interstitial H near the HfO2/In-terminated InP(001) interface, 0.5 Å into the amorphous HfO2 from interface 2, the lower cation-terminated (001) face of InP against HfO2, bonded to 1 H at charge +1, bonded to 1 Hf + 1 In at charge -1
functional: DFT-r2SCAN
remark: one site in one model; one charge is only metastable; the defect moves or rebonds away from this site; a charge may be bound only by the small cell; the same calculation in HSE06 missed its lab check
+1/0 CTL relative to the InP VBM: 1.55 eV
0/-1 CTL relative to the InP VBM: 1.48 eV

P vacancy with added O near the interface of Al2O3 on In-terminated InP(001), interface 1 (cation-terminated upper (001) face of InP under Al2O3), 2.0 Å into InP
functional: TASK
remark: one site in one model; includes a wider rearrangement of the stack; the same calculation in HSE06 missed its lab check
+1/-1 CTL relative to the InP VBM: 0.97 eV

a P vacancy near the interface of pseudomorphic In0.5Ga0.5As on InP(001), 5.2 Å into the InP from interface 1, at a site bonded to 4 In
functional: DFT-HSE06
remark: one site in one model; one charge is only metastable; this method missed its lab check
+3/+1 CTL relative to the InP VBM: 0.22 eV
thermodynamic transition level (+3/+1), energy below the conduction band edge of InP: 1.10 eV
+2/+1 CTL relative to the In0.5Ga0.5As VBM: -0.44 eV
thermodynamic transition level (+2/+1), energy below the conduction band edge of In0.5Ga0.5As: 0.95 eV
+2/+1 CTL relative to the InP VBM: 0.03 eV
thermodynamic transition level (+2/+1), energy below the conduction band edge of InP: 1.30 eV